With RPBE at r2SCAN's lattice, we obtain for Li on Hf's site in monoclinic HfO2 (P21/c) (charge -3, C1 symmetry) a bond length Li-O (the shortest at the defect) of 1.944 Å.